Computed values

## C9H6FNO3S (space group P-1, triclinic)
r2SCAN+rVV10 shifted to the HSE06 gap results
energy at which direct absorption first reaches 1 per micrometre: 4.13 eV
calculated absorption onset relative to the band gap: 0.13 eV
energy at which direct absorption first reaches 10 per micrometre: 4.34 eV
α_direct at λ = 589 nm: 0.00 per μm
η_max of an ideal 0.5 μm thick solar cell (direct transitions only): 0.0 %

## C7H15NO3 (space group P21, monoclinic)
r2SCAN+rVV10 shifted to the HSE06 gap results
energy at which direct absorption first reaches 1 per micrometre: 6.95 eV
calculated absorption onset relative to the band gap: 0.09 eV
energy at which direct absorption first reaches 10 per micrometre: 7.65 eV
α_direct at λ = 589 nm: 0.00 per μm
η_max of an ideal 0.5 μm thick solar cell (direct transitions only): 0.0 %

## SiO2 (space group P21/c)
r2SCAN shifted to the HSE06 gap results
energy at which direct absorption first reaches 1 per micrometre: 9.10 eV
calculated absorption onset relative to the band gap: 1.60 eV
energy at which direct absorption first reaches 10 per micrometre: 9.53 eV
α_direct at λ = 589 nm: 0.00 per μm
η_max of an ideal 0.5 μm thick solar cell (direct transitions only): 0.0 %

## RbNaNpCl5 (rubidium sodium neptunium chloride) (space group C2/c, monoclinic)
r2SCAN+rVV10 shifted to the HSE06 gap results
energy at which direct absorption first reaches 1 per micrometre: 3.93 eV
calculated absorption onset relative to the band gap: 0.24 eV
energy at which direct absorption first reaches 10 per micrometre: 5.28 eV
α_direct at λ = 589 nm: 0.00 per μm
η_max of an ideal 0.5 μm thick solar cell (direct transitions only): 0.1 %

## Y2MnO2Se2 (space group C2/m)
r2SCAN shifted to the HSE06 gap results
energy at which direct absorption first reaches 1 per micrometre: 3.11 eV
calculated absorption onset relative to the band gap: 0.28 eV
energy at which direct absorption first reaches 10 per micrometre: 3.56 eV
α_direct at λ = 589 nm: 0.00 per μm
η_max of an ideal 0.5 μm thick solar cell (direct transitions only): 3.5 %

## MgFeSiO4 (space group Pnma, orthorhombic)
r2SCAN+U shifted to the HSE06 gap results
energy at which direct absorption first reaches 1 per micrometre: 4.90 eV
calculated absorption onset relative to the band gap: 0.97 eV
energy at which direct absorption first reaches 10 per micrometre: 6.32 eV
α_direct at λ = 589 nm: 0.00 per μm
η_max of an ideal 0.5 μm thick solar cell (direct transitions only): 0.0 %

## KIn(C2O4)2·4H2O (space group I41/a, tetragonal)
r2SCAN+rVV10 shifted to the HSE06 gap results
energy at which direct absorption first reaches 1 per micrometre: 5.58 eV
calculated absorption onset relative to the band gap: 0.10 eV
energy at which direct absorption first reaches 10 per micrometre: 6.50 eV
α_direct at λ = 589 nm: 0.00 per μm
η_max of an ideal 0.5 μm thick solar cell (direct transitions only): 0.0 %

## C24H34N2O2Si2 (space group P-1, triclinic)
r2SCAN+rVV10 shifted to the HSE06 gap results
energy at which direct absorption first reaches 1 per micrometre: 5.07 eV
calculated absorption onset relative to the band gap: 0.00 eV
energy at which direct absorption first reaches 10 per micrometre: 5.36 eV
α_direct at λ = 589 nm: 0.00 per μm
η_max of an ideal 0.5 μm thick solar cell (direct transitions only): 0.0 %

## MnSO4 (space group Pnma, orthorhombic)
r2SCAN+U shifted to the HSE06 gap results
energy at which direct absorption first reaches 1 per micrometre: 6.26 eV
calculated absorption onset relative to the band gap: 0.46 eV
energy at which direct absorption first reaches 10 per micrometre: 7.00 eV
α_direct at λ = 589 nm: 0.00 per μm
η_max of an ideal 0.5 μm thick solar cell (direct transitions only): 0.0 %

## BaSrNp2O6 (barium strontium neptunium oxide) (space group Cmmm, orthorhombic)
r2SCAN shifted to the HSE06 gap results
energy at which direct absorption first reaches 1 per micrometre: 3.48 eV
calculated absorption onset relative to the band gap: 0.52 eV
energy at which direct absorption first reaches 10 per micrometre: 3.90 eV
α_direct at λ = 589 nm: 0.00 per μm
η_max of an ideal 0.5 μm thick solar cell (direct transitions only): 1.1 %

## TlAgThCl6 (thallium silver thorium chloride) (space group P-31c, trigonal)
r2SCAN+rVV10 shifted to the HSE06 gap results
energy at which direct absorption first reaches 1 per micrometre: 5.10 eV
calculated absorption onset relative to the band gap: 0.31 eV
energy at which direct absorption first reaches 10 per micrometre: 5.34 eV
α_direct at λ = 589 nm: 0.00 per μm
η_max of an ideal 0.5 μm thick solar cell (direct transitions only): 0.0 %

## CsTi(SO4)2 (space group P-1, triclinic)
r2SCAN+U shifted to the HSE06 gap results
energy at which direct absorption first reaches 1 per micrometre: 3.11 eV
calculated absorption onset relative to the band gap: 0.11 eV
energy at which direct absorption first reaches 10 per micrometre: 5.60 eV
α_direct at λ = 589 nm: 0.00 per μm
η_max of an ideal 0.5 μm thick solar cell (direct transitions only): 1.9 %

## Pb2TiVO6 (lead titanium vanadium oxide) (space group I4mm, tetragonal)
r2SCAN+U shifted to the HSE06 gap results
energy at which direct absorption first reaches 1 per micrometre: 3.42 eV
calculated absorption onset relative to the band gap: 0.08 eV
energy at which direct absorption first reaches 10 per micrometre: 4.16 eV
α_direct at λ = 589 nm: 0.00 per μm
η_max of an ideal 0.5 μm thick solar cell (direct transitions only): 1.1 %

## K3HoSi3O9 (space group Pmn21)
r2SCAN shifted to the HSE06 gap results
remark: 4f levels left out
energy at which direct absorption first reaches 1 per micrometre: 6.02 eV
calculated absorption onset relative to the band gap: 0.53 eV
energy at which direct absorption first reaches 10 per micrometre: 8.00 eV
α_direct at λ = 589 nm: 0.00 per μm
η_max of an ideal 0.5 μm thick solar cell (direct transitions only): 0.0 %

## Na4CoO3 (space group Cc)
r2SCAN+U shifted to the HSE06 gap results
energy at which direct absorption first reaches 1 per micrometre: 2.91 eV
calculated absorption onset relative to the band gap: 0.16 eV
energy at which direct absorption first reaches 10 per micrometre: 4.30 eV
α_direct at λ = 589 nm: 0.00 per μm
η_max of an ideal 0.5 μm thick solar cell (direct transitions only): 5.3 %

## Na4BeCl6 (space group Cc)
r2SCAN+rVV10 shifted to the HSE06 gap results
energy at which direct absorption first reaches 1 per micrometre: 6.60 eV
calculated absorption onset relative to the band gap: 0.07 eV
energy at which direct absorption first reaches 10 per micrometre: 7.39 eV
α_direct at λ = 589 nm: 0.00 per μm
η_max of an ideal 0.5 μm thick solar cell (direct transitions only): 0.0 %

## TlPu(SO4)2 (space group C2/m)
r2SCAN shifted to the HSE06 gap results
energy at which direct absorption first reaches 1 per micrometre: 4.10 eV
calculated absorption onset relative to the band gap: 0.37 eV
energy at which direct absorption first reaches 10 per micrometre: 6.75 eV
α_direct at λ = 589 nm: 0.00 per μm
η_max of an ideal 0.5 μm thick solar cell (direct transitions only): 0.0 %

## C5H4O2 (space group Pna21, orthorhombic)
r2SCAN+rVV10 shifted to the HSE06 gap results
energy at which direct absorption first reaches 1 per micrometre: 4.14 eV
calculated absorption onset relative to the band gap: 0.12 eV
energy at which direct absorption first reaches 10 per micrometre: 4.19 eV
α_direct at λ = 589 nm: 0.00 per μm
η_max of an ideal 0.5 μm thick solar cell (direct transitions only): 0.0 %

## Li3TbDy2S6 (lithium terbium dysprosium sulfide) (space group C2/m, monoclinic)
r2SCAN shifted to the HSE06 gap results
remark: 4f levels left out
energy at which direct absorption first reaches 1 per micrometre: 3.84 eV
calculated absorption onset relative to the band gap: 1.01 eV
energy at which direct absorption first reaches 10 per micrometre: 3.90 eV
α_direct at λ = 589 nm: 0.00 per μm
η_max of an ideal 0.5 μm thick solar cell (direct transitions only): 0.1 %

## C10H9O3N2Cl·H2O (space group P1, triclinic)
r2SCAN+rVV10 shifted to the HSE06 gap results
energy at which direct absorption first reaches 1 per micrometre: 3.78 eV
calculated absorption onset relative to the band gap: 0.00 eV
energy at which direct absorption first reaches 10 per micrometre: 3.84 eV
α_direct at λ = 589 nm: 0.00 per μm
η_max of an ideal 0.5 μm thick solar cell (direct transitions only): 0.3 %

## CsClO2 (space group Cmcm, orthorhombic)
r2SCAN shifted to the HSE06 gap results
energy at which direct absorption first reaches 1 per micrometre: 4.92 eV
calculated absorption onset relative to the band gap: 0.76 eV
energy at which direct absorption first reaches 10 per micrometre: 6.81 eV
α_direct at λ = 589 nm: 0.00 per μm
η_max of an ideal 0.5 μm thick solar cell (direct transitions only): 0.0 %

## Mg3MnH7 (magnesium manganese hydride) (space group P63/mmc, hexagonal)
r2SCAN shifted to the HSE06 gap results
energy at which direct absorption first reaches 1 per micrometre: 3.64 eV
calculated absorption onset relative to the band gap: 0.19 eV
energy at which direct absorption first reaches 10 per micrometre: 4.01 eV
α_direct at λ = 589 nm: 0.00 per μm
η_max of an ideal 0.5 μm thick solar cell (direct transitions only): 0.8 %

## Ba2ScInS5 (barium scandium indium sulfide) (space group Cmc21, orthorhombic)
r2SCAN+rVV10 shifted to the HSE06 gap results
energy at which direct absorption first reaches 1 per micrometre: 3.00 eV
calculated absorption onset relative to the band gap: 0.17 eV
energy at which direct absorption first reaches 10 per micrometre: 3.72 eV
α_direct at λ = 589 nm: 0.00 per μm
η_max of an ideal 0.5 μm thick solar cell (direct transitions only): 4.3 %

## TlAgB2Br8 (space group R-3)
r2SCAN shifted to the HSE06 gap with spin–orbit coupling results
energy at which direct absorption first reaches 1 per micrometre: 4.58 eV
calculated absorption onset relative to the band gap: 0.18 eV
energy at which direct absorption first reaches 10 per micrometre: 4.79 eV
α_direct at λ = 589 nm: 0.00 per μm
η_max of an ideal 0.5 μm thick solar cell (direct transitions only): 0.0 %